Calculations on a (010)-oriented surface of cryolite-type AlH6Na3 (H termination above H) with r²SCAN yield a perpendicular relaxation of the outermost hydrogen atoms away from the slab's central plane of -0.19 angstrom.
With r²SCAN, we obtain for the (0001) surface of Hf3MoC4 (R-3m) (ending in half a plane of Mo over C) a perpendicular relaxation of the outermost molybdenum atoms away from the slab's central plane of -0.28 angstrom.
Calculations on a (111)-oriented surface of AlCa3O (Pm-3m, cubic) (a half-occupied layer of O termination above Ca3Al) with r²SCAN yield a perpendicular relaxation of the outermost oxygen atoms away from the slab's central plane of -0.44 angstrom.
With r²SCAN, we obtain for a (111)-oriented surface of IrMnPtTa (Pmmm, orthorhombic) (IrMnPtTa termination above IrMnPtTa) a perpendicular relaxation of the outermost tantalum atoms away from the slab's central plane of -0.02 angstrom, a perpendicular relaxation of the outermost manganese atoms away from the slab's central plane of 0.20 angstrom, a perpendicular relaxation of the outermost platinum atoms away from the slab's central plane of -0.01 angstrom and a perpendicular relaxation of the outermost iridium atoms away from the slab's central plane of -0.09 angstrom.
Calculations on the (010) surface of W2C (Pbcn) (ending in W2C over W2C) with r²SCAN yield a perpendicular relaxation of the outermost carbon atoms away from the slab's central plane of 0.12 angstrom and a perpendicular relaxation of the outermost tungsten atoms away from the slab's central plane of -0.14 angstrom.
Calculations on a (010)-oriented surface of CdCuO4V (Cmcm, orthorhombic) (2 O termination above Cu) with r²SCAN yield a perpendicular relaxation of the outermost oxygen atoms away from the slab's central plane of 0.01 angstrom.
Calculations on the (001) surface of Ba2As (I4/mmm) (ending in half a plane of Ba over As) with r²SCAN+rVV10 yield a perpendicular relaxation of the outermost barium atoms away from the slab's central plane of -0.27 angstrom.
With r²SCAN, we obtain for a (100)-oriented surface of GeSbZr (P4/nmm, tetragonal) (GeSbZr termination above GeSbZr) a perpendicular relaxation of the outermost zirconium atoms away from the slab's central plane of -0.10 angstrom, a perpendicular relaxation of the outermost germanium atoms away from the slab's central plane of -0.07 angstrom and a perpendicular relaxation of the outermost antimony atoms away from the slab's central plane of 0.06 angstrom.
Calculations on the (011) surface of β-Cu2V2O7 (C2/c) (ending in O over O and 3 O) with r²SCAN yield a perpendicular relaxation of the outermost oxygen atoms away from the slab's central plane of -0.07 angstrom.
With r²SCAN, we obtain for a (100)-oriented surface of Hf5Si4 (P41212, tetragonal) (Si termination above a half-occupied layer of Hf and Hf2Si) a perpendicular relaxation of the outermost silicon atoms away from the slab's central plane of 0.03 angstrom.
Calculations on a (101)-oriented surface of B2Ni2Tb (C2/c, monoclinic) (NiB termination above Tb) with r²SCAN yield a perpendicular relaxation of the outermost boron atoms away from the slab's central plane of -0.07 angstrom and a perpendicular relaxation of the outermost nickel atoms away from the slab's central plane of -0.10 angstrom.
Calculations on a (10-10)-oriented surface of Al3Ca3O14SbSi2 (P321, trigonal) (O termination above Ca) with r²SCAN yield a perpendicular relaxation of the outermost oxygen atoms away from the slab's central plane of -0.10 angstrom.
With r²SCAN, we obtain for a (010)-oriented surface of Ge3Sc (Cmcm, orthorhombic) (2 Ge termination above Sc) a perpendicular relaxation of the outermost germanium atoms away from the slab's central plane of 0.01 angstrom.
Calculations on a (10-11)-oriented surface of Ir2P2Sr (P3221, trigonal) (a half-occupied layer of SrIr termination above P) with r²SCAN yield a perpendicular relaxation of the outermost iridium atoms away from the slab's central plane of -0.22 angstrom and a perpendicular relaxation of the outermost strontium atoms away from the slab's central plane of -0.08 angstrom.
With r²SCAN, we obtain for a (110)-oriented surface of Sc5Si2Te (I4/mcm, tetragonal) (a half-occupied layer of Sc2Te2 termination above 2 Sc) a perpendicular relaxation of the outermost tellurium atoms away from the slab's central plane of 0.03 angstrom and a perpendicular relaxation of the outermost scandium atoms away from the slab's central plane of -0.12 angstrom.
Calculations on a (001)-oriented surface of Ba2CuO6W (I4/mmm, tetragonal) (a half-occupied layer of Ba termination above O) with r²SCAN yield a perpendicular relaxation of the outermost barium atoms away from the slab's central plane of -0.39 angstrom.
Calculations on a (110)-oriented surface of Ge2Y (Cmcm, orthorhombic) (Y termination above Ge) with r²SCAN yield a perpendicular relaxation of the outermost yttrium atoms away from the slab's central plane of -0.23 angstrom.
With r²SCAN, we obtain for a (110)-oriented surface of CaF6Sn (Fm-3m, cubic) (2 F termination above CaSnF2) a perpendicular relaxation of the outermost fluorine atoms away from the slab's central plane of -0.05 angstrom.
Calculations on a (01-1)-oriented surface of Cu3K2O12Se4 (P-1, triclinic) (O termination above Se) with r²SCAN yield a perpendicular relaxation of the outermost oxygen atoms away from the slab's central plane of -0.40 angstrom.
With r²SCAN, we obtain for the (110) surface of RbY3F10 (Fm-3m) (ending in F (out of 5 F) over 2 F, 2 Y, 4 F (out of 5 F) and Rb2Y2F6) a perpendicular relaxation of the outermost fluorine atoms away from the slab's central plane of 0.04 angstrom.
With r²SCAN, we obtain for a (100)-oriented surface of BaCaSi (Pnma, orthorhombic) (Ba termination above Ca) a perpendicular relaxation of the outermost barium atoms away from the slab's central plane of -0.19 angstrom.
With r²SCAN, we obtain for a (0001)-oriented surface of In2NTi6 (P-3m1, trigonal) (2 Ti termination above TiIn) a perpendicular relaxation of the outermost titanium atoms away from the slab's central plane of -0.05 angstrom.
With r²SCAN, we obtain for a (110)-oriented surface of B2BaGa2O7 (Cmcm, orthorhombic) (O termination above GaO2) a perpendicular relaxation of the outermost oxygen atoms away from the slab's central plane of -0.14 angstrom.
Calculations on a (210)-oriented surface of Ba2Bi2OSr2 (I4/mmm, tetragonal) (Ba2Bi2OSr2 termination above Ba2Bi2OSr2) with r²SCAN+rVV10 yield a perpendicular relaxation of the outermost strontium atoms away from the slab's central plane of -0.18 angstrom, a perpendicular relaxation of the outermost oxygen atoms away from the slab's central plane of -0.30 angstrom, a perpendicular relaxation of the outermost bismuth atoms away from the slab's central plane of -0.14 angstrom and a perpendicular relaxation of the outermost barium atoms away from the slab's central plane of 0.04 angstrom.